According to PBEsol, random substitution of ruthenium by copper in ruthenium (P63/mmc) (12.0 for every 100 atomic sites of the perfect crystal) has a crystal density of 12.3 g/cm^3 and a volume dilatation referred to a perfect lattice of as many sites (uncertain by no less than 0.5 percentage points) of -1.3 %.